First-principles data

We ran r2SCAN+rVV10 on the etch step (*Si)(*SiH)2SiF + HF(g) + H2O(g) → (*SiH)2SiF2 + *SiH + H2O(g) (HF breaking the Si-Si back bond, with H2O as the proton's relay) on H/Si(110) at a coverage of one H on every top-layer Si atom (1.25 nm² surface cell) (remark: the saddle covers only part of the step) and found that its transition-state imaginary frequency ν‡ (lower limit) is 299 cm⁻¹.

When the etch step *Ga + *NH + HCl(g) + H2O(g) → *Ga-Cl + *NH-H + H2O(g) (HCl splitting its H-Cl bond over Ga and NH, with H2O as the proton's relay) on GaN(10-10) surface with one OH on every surface Ga atom and one H on every surface N atom (0.99 nm² surface cell) is calculated with r2SCAN+rVV10 (remark: so low a frequency is only rough), the transition-state imaginary frequency ν‡ (lower limit) is 56 cm⁻¹.

We ran r2SCAN+rVV10 on the etch step *Sr + *OH + HF(g) → *Sr-F + H2O(g) (HF turning OH into H2O, with its F going to Sr; once the site has reacted with 1 HF) on bare tetragonal SrTiO3(001), SrO-ended (1.21 nm² cell) (remark: the saddle covers only a later part of the step) and found that its ν_imag of the transition state (lower bound) is 65 cm⁻¹.

When the etch step (*O)3Si(CH3) + HF(g) + H2O(g) → (*O)2SiF(CH3) + *OH + H2O(g) (HF breaking the Si-O back bond, with H2O as the proton's relay) on amorphous SiO2 with 4.1 Si-CH3 per nm² (at the Si that starts bonded to O at 1.61, O at 1.64, O at 1.66 and C at 1.84 Å, whose 1.66 Å bond breaks, 1.45 nm² cell) is calculated with r2SCAN+rVV10 (remark: one patch of a glass that a learned potential made; one site of one small amorphous model), the transition-state imaginary frequency ν‡ (lower limit) is 343 cm⁻¹.